Computed values

Task: estimate the GGA-PBE result for cubic SnTiO3 (#221).
Answer: calculated Eg^dir 1.162 eV

Task: estimate the GGA-PBE result for In2AlGaO6 (R3).
Answer: cell length a 5.260 Å, unit cell dimension c 13.77 Å, mass per unit volume 6.375 g/cm^3 and nearest-neighbor distance averaged over all atoms 1.974 Å

Task: estimate the GGA-PBE result for hexagonal ordered Sn0.5Ge0.5 (#194).
Answer: density of electronic states g(E) within roughly 0.2 eV on either side of the Fermi level 0.509 states/eV per atom and average Fermi velocity 9.826 10⁵ m/s

Q: What does HSE06@PBE give for rhombohedral ordered CdSe0.5Te0.5 (#160) ((0001) plane strained biaxially by -2.4%)?
A: The calculated band-gap energy is 0.82 eV.

Task: estimate the GGA-PBE result for rhombohedral Fe3AsO7 (#160) (NSP calculation) (remark: doubtful).
Answer: ΔE relative to the FM-initialized calculation 549.9 meV per Fe atom

Q: What does GGA-PBE give for Fe6CoPt (P4/mmm)?
A: The cell volume per atom is 12.3 A^3/atom.

Task: estimate the GGA-PBE result for hexagonal Ta5NbC6 (#174) (pressurized to 6 GPa).
Answer: cell length a 5.256 Å, unit cell dimension c 6.009 Å, mass per unit volume 12.36 g/cm^3, nearest-neighbor distance averaged over all atoms 2.158 Å, d_min(Nb–first shell) 2.201 Å and maximum distance from Nb to its first-shell neighbors 2.201 Å

Q: What does GFN1-xTB (tight binding) give for trigonal ordered WS0.75Se1.25 (#156) ((0001) plane strained biaxially by +2%)?
A: The harmonic mean of the directional hole effective masses is 0.679 m_0, the strain energy is 9.355 meV per atom and the mean biaxial stress (tension positive) is 4.015 GPa.

Task: estimate the r2SCAN meta-GGA result for orthorhombic ordered Zr0.75Ti0.25O2 (#38).
Answer: ΔHf -3.61 eV atom⁻¹

Task: estimate the r2SCAN meta-GGA result for L12 PtAu3 (ε = +1% along [111], all other strain components zero).
Answer: applied uniaxial stress (σ > 0 for tension) 2.110 GPa

Q: What does GGA-PBEsol give for B3 MgO (same cell size and shape as ZnO)?
A: The calculated Eg^dir is 3.549 eV.
When unstrained MgO (NaCl type, Fm-3m) is measured, the band gap is 8.0 eV.

Q: What does GGA-PBEsol give for tetragonal Ti2NbMoAl12 (#123)?
A: The mass per unit volume is 4.112 g/cm^3, the nearest-neighbor distance averaged over all atoms is 2.688 Å, the cell length a is 3.801 Å, the unit cell dimension c is 17.01 Å and the average of the 12 shortest interatomic distances from the Nb site is 2.812 Å.

Task: estimate the HSE06@PBE result for orthorhombic ordered Sn0.5Ge0.5O2 (#31) ((001) plane strained biaxially by -2.4%).
Answer: calculated band-gap energy 2.69 eV

Task: estimate the HSE06@PBE result for a sheet of BSb.
Answer: valence band maximum below the vacuum level 4.58 eV

Task: estimate the PBE+D3(BJ) result for trigonal NbWS3Se (#156) (ε = +2% along [11-20], all other strain components zero).
Answer: nearest-neighbor distance averaged over all atoms 2.457 Å, d_min(Nb–first shell) 2.458 Å and maximum distance from Nb to its first-shell neighbors 2.470 Å

Task: estimate the PET-MAD-S 1.6 (machine-learned potential) result for monoclinic ZrPt3Si3Ge (#6).
Answer: ΔHf -0.57 eV atom⁻¹

Q: What does GGA-PBE give for monoclinic Al3Ga3As4P2 (#8)?
A: The harmonic mean of the directional hole effective masses is 0.191 m_0.

Q: What does GGA-PBE give for ScGaAl2N4 (P-42m) (at 15 GPa)?
A: The calculated band-gap energy is 3.19 eV.

Q: What does GGA-PBE give for Cs2HF (R-3m) (+2.4% uniaxial strain along [0001])?
A: The mean ε_trans is -0.650 %.

Q: What does r2SCAN meta-GGA give for FeNiSi4 (P4/mmm)?
A: The cell volume per atom is 12.7 A^3/atom.

Q: What does r2SCAN meta-GGA give for tetragonal NiAs2O4 (#135)?
A: The maximum atom-resolved spin moment is 1.665 μB.

Q: What does MACE-MPA-0+D3(BJ) (machine-learned potential) give for monoclinic InGa5PAs5 (#8) ((010) plane strained biaxially by +3%)?
A: The cell volume per atom is 24.3 A^3/atom.

Task: estimate the GGA-PBE result for hexagonal YCoGa9 (#194).
Answer: cell volume per atom 17.9 A^3/atom

Q: What does GGA-PBE give for KTlBr2 (P-3m1)?
A: The elastic modulus C13 is 10.67 GPa, the elastic modulus C33 is 27.83 GPa and the elastic modulus C44 is 8.96 GPa.

Q: What does rev-vdW-DF2 give for trigonal TaSi3C2Ge2 (#156)?
A: The ΔHf is 0.18 eV atom⁻¹.

Q: What does GGA-PBE give for tetragonal ordered ZnS0.5Se0.5 (#115) (pressurized to 3 GPa)?
A: The mass per unit volume is 4.798 g/cm^3, the nearest-neighbor distance averaged over all atoms is 2.365 Å and the shortest Zn nearest-neighbor distance is 2.344 Å.

Q: What does GGA-PBE give for BaCoSnTe4 (I-4)?
A: The ΔHf is -0.43 eV atom⁻¹.

Q: What does r2SCAN meta-GGA give for Na6Co2O5 (P42/mnm)?
A: The calculated E_CBM − E_VBM over the mesh k-points only (may exceed the true Eg, taken as 0 if below 0.1 eV) is 1.47 eV.

Q: What does MACE-MPA-0 (machine-learned potential) give for Co2NiSi6 (Cmcm)?
A: The energy relative to the I4/mmm ordering is -6.727 meV per atom.

Task: estimate the DFT-LDA result for monoclinic SnSi5C6 (#5).
Answer: calculated band-gap energy 1.36 eV

Task: estimate the GGA-PBEsol result for tetragonal Pb2ZrTiO6 (#87) ((001) plane strained biaxially by +0.8%).
Answer: perpendicular strain ε⊥ along the (001) normal -0.599 %

Task: estimate the MACE-MPA-0 (machine-learned potential) result for trigonal LaYSc2O6 (#164).
Answer: ΔHf -3.65 eV atom⁻¹